A surface Pd atom (bonded to H and 9 Pd; level with the adsorbate-free surface's top heavy atom; one of 3 alike) beside adsorbed atomic H on clean Pd(111) (coverage 0.95 × 10¹⁴ cm⁻²) was studied in PBEsol ΔSCF on r2SCAN+rVV10 geometries, where its Pd 3d5/2 binding energy (referenced to the Fermi level, calibrated to one measured line) equals 335.00 eV and its palladium 3d5/2 core-electron binding energy shift (ΔCEBE) from the same level in the substrate equals -0.08 eV.